Computed values

When Bi3NF6 (Pbcm) is calculated with r²SCAN, the shear modulus is 31.7 GPa, the elastic modulus (E) is 81.9 GPa, the Poisson coefficient is 0.29, the D_calc is 8.15 g/cm³, the incompressibility K is 64.5 GPa and the universal anisotropy is 0.05.

We ran r²SCAN on Ag12ZnAl6 intermetallic (R-3) and found that its shear modulus is 32.5 GPa, its elastic modulus (E) is 88.6 GPa, its Poisson coefficient is 0.36, its D_calc is 8.11 g/cm³, its incompressibility K is 107 GPa and its universal anisotropy is 1.8.

When MgZr2Rh3 intermetallic (P4/mmm) is calculated with r²SCAN, the shear modulus is 35.8 GPa, the elastic modulus (E) is 99.2 GPa, the Poisson coefficient is 0.39, the D_calc is 8.43 g/cm³, the incompressibility K is 145 GPa and the universal anisotropy is 6.7.

When Hf2RuGe2 (hafnium ruthenium germanide) (P4/mbm) is calculated with r²SCAN, the shear modulus is 82.9 GPa, the elastic modulus (E) is 215 GPa, the Poisson coefficient is 0.30, the D_calc is 11.8 g/cm³, the incompressibility K is 174 GPa and the universal anisotropy is 0.93.

We ran r²SCAN on titanium (Ti) (R-3m) and found that its shear modulus is 49.5 GPa, its elastic modulus (E) is 130 GPa, its Poisson coefficient is 0.31, its D_calc is 4.58 g/cm³, its incompressibility K is 116 GPa and its universal anisotropy is 0.24. In the lab, Ti (P63/mmc) shows a shear modulus of 43.8 GPa (293 K), a Young's modulus of 103 GPa, a Poisson's ratio of 0.31 (polycrystal, 298 K) and a density of 4.5 g/cm³ (298 K). In the lab, Ti (α (hcp), P63/mmc) shows a bulk modulus of 107.3 GPa (298 K, derived from measured elastic constants).

We ran r²SCAN+rVV10 on Ba8Pd3As (barium palladium arsenide) (R-3m) and found that its shear modulus is 5.6 GPa, its elastic modulus (E) is 14.9 GPa, its Poisson coefficient is 0.32, its D_calc is 4.39 g/cm³, its incompressibility K is 13.5 GPa and its universal anisotropy is 0.96.

When LaSbF8 (P21/m) is calculated with r²SCAN, the shear modulus is 14.0 GPa, the elastic modulus (E) is 36.6 GPa, the Poisson coefficient is 0.31, the D_calc is 4.47 g/cm³, the incompressibility K is 30.4 GPa and the universal anisotropy is 0.46.

We ran r²SCAN on Fe2Ni3Ir5 intermetallic (C2/m) and found that its shear modulus is 135 GPa, its elastic modulus (E) is 348 GPa, its Poisson coefficient is 0.29, its D_calc is 16.2 g/cm³, its incompressibility K is 272 GPa and its universal anisotropy is 0.56.

We ran r²SCAN+rVV10 on C11H14ClNO2 (P21) and found that its shear modulus is 6.7 GPa, its elastic modulus (E) is 16.9 GPa, its Poisson coefficient is 0.27, its D_calc is 1.42 g/cm³, its incompressibility K is 11.9 GPa and its universal anisotropy is 0.60.

We ran r²SCAN on Ca2RhPd3Sn4 intermetallic (P-4m2) and found that its shear modulus is 21.3 GPa, its elastic modulus (E) is 59.1 GPa, its Poisson coefficient is 0.39, its D_calc is 7.41 g/cm³, its incompressibility K is 82.3 GPa and its universal anisotropy is 0.47.

We ran r²SCAN on HfMn2Ga5 intermetallic (I4/mmm) and found that its shear modulus is 68.9 GPa, its elastic modulus (E) is 168 GPa, its Poisson coefficient is 0.22, its D_calc is 8.66 g/cm³, its incompressibility K is 99.2 GPa and its universal anisotropy is 0.04.

We ran r²SCAN+rVV10 on HgCdTe2 (Pbcn) and found that its shear modulus is 9.1 GPa, its elastic modulus (E) is 23.9 GPa, its Poisson coefficient is 0.31, its D_calc is 7.12 g/cm³, its incompressibility K is 20.9 GPa and its universal anisotropy is 1.5.

We ran r²SCAN on MnInTiS3 (manganese indium titanium sulfide) (Cmcm) and found that its shear modulus is 30.0 GPa, its elastic modulus (E) is 70.8 GPa, its Poisson coefficient is 0.18, its D_calc is 4.46 g/cm³, its incompressibility K is 34.9 GPa and its universal anisotropy is 0.86.

We ran r²SCAN on ZrAsS (Immm) and found that its shear modulus is 70.2 GPa, its elastic modulus (E) is 173 GPa, its Poisson coefficient is 0.23, its D_calc is 5.67 g/cm³, its incompressibility K is 106 GPa and its universal anisotropy is 0.42.

When BaSrMgSi2O7 (P21) is calculated with r²SCAN, the shear modulus is 45.6 GPa, the elastic modulus (E) is 117 GPa, the Poisson coefficient is 0.29, the D_calc is 3.98 g/cm³, the incompressibility K is 91.7 GPa and the universal anisotropy is 0.07.

We ran r²SCAN on InAlN2 (I-42d) and found that its shear modulus is 88.8 GPa, its elastic modulus (E) is 228 GPa, its Poisson coefficient is 0.28, its D_calc is 5.54 g/cm³, its incompressibility K is 173 GPa and its universal anisotropy is 1.2.

We ran r²SCAN on LaMgNiIn3 intermetallic (Pmma) and found that its shear modulus is 42.5 GPa, its elastic modulus (E) is 106 GPa, its Poisson coefficient is 0.24, its D_calc is 7.06 g/cm³, its incompressibility K is 69.0 GPa and its universal anisotropy is 0.42.

We ran r²SCAN+U on FeV4O12 (iron vanadium oxide) (P1) and found that its shear modulus is 26.6 GPa, its elastic modulus (E) is 67.0 GPa, its Poisson coefficient is 0.26, its D_calc is 3.17 g/cm³, its incompressibility K is 45.1 GPa and its universal anisotropy is 0.50.

When Sc2CoNiGa10 intermetallic (P4/mmm) is calculated with r²SCAN, the shear modulus is 57.9 GPa, the elastic modulus (E) is 146 GPa, the Poisson coefficient is 0.26, the D_calc is 6.78 g/cm³, the incompressibility K is 102 GPa and the universal anisotropy is 0.24.

We ran r²SCAN on MgZr2Ir9 intermetallic (P4/mmm) and found that its shear modulus is 136 GPa, its elastic modulus (E) is 351 GPa, its Poisson coefficient is 0.29, its D_calc is 17.7 g/cm³, its incompressibility K is 277 GPa and its universal anisotropy is 0.74.

We ran r²SCAN+U on Sr4Mn3O8Cl2 (I4/mmm) and found that its shear modulus is 57.0 GPa, its elastic modulus (E) is 136 GPa, its Poisson coefficient is 0.20, its D_calc is 4.92 g/cm³, its incompressibility K is 57.9 GPa and its universal anisotropy is 1.8.

We ran r²SCAN on Mg4NF5 (C2/m) and found that its shear modulus is 35.5 GPa, its elastic modulus (E) is 91.3 GPa, its Poisson coefficient is 0.28, its D_calc is 3.05 g/cm³, its incompressibility K is 64.2 GPa and its universal anisotropy is 5.6.

We ran r²SCAN+U on Sc2GaVO6 (R3) and found that its shear modulus is 38.8 GPa, its elastic modulus (E) is 109 GPa, its Poisson coefficient is 0.41, its D_calc is 4.74 g/cm³, its incompressibility K is 195 GPa and its universal anisotropy is 6.6.

When SrZn2In2 intermetallic (I4/mmm) is calculated with r²SCAN, the shear modulus is 31.6 GPa, the elastic modulus (E) is 78.7 GPa, the Poisson coefficient is 0.25, the D_calc is 6.31 g/cm³, the incompressibility K is 51.3 GPa and the universal anisotropy is 0.26.